When Be in solid solution in Ni$_2$Si (Pnma) (rich limits set by the pure elements or spontaneous vacancies, ignoring other compounds) is calculated with RPBE on r2SCAN geometries (remark: the same calculation in r2SCAN missed its lab check), the equilibrium E$_a$ for Ni-vacancy-assisted diffusion from the ground-state site, Ni-rich is 4.02 eV and the equilibrium activation energy Q for diffusion via Ni vacancies in the Si-rich limit, measured from its lowest-energy site is 1.22 eV.
When Ti in solid solution in NiSi$_2$ (Fm$\bar{3}$m) (rich limits set by the pure elements or spontaneous vacancies, ignoring other compounds) is calculated with PBEsol on r2SCAN geometries (remark: the same calculation in r2SCAN missed its lab check; this route is in doubt), the equilibrium E$_a$ for Ni-vacancy-assisted diffusion from the ground-state site, Ni-rich is 6.82 eV and the equilibrium activation energy Q for diffusion via Ni vacancies in the Si-rich limit, measured from its lowest-energy site is 3.75 eV.
When dissolved Y in Ni3Si (Pm-3m) (rich limits set by the pure elements or spontaneous vacancies, ignoring other compounds) is calculated with optB86b-vdW on r2SCAN geometries (remark: the same calculation in r2SCAN missed its lab check), the equilibrium E$_a$ for Ni-vacancy-assisted diffusion from the ground-state site, Ni-rich is 4.07 eV and the equilibrium activation energy Q for diffusion via Ni vacancies in the Si-rich limit, measured from its lowest-energy site is 1.48 eV.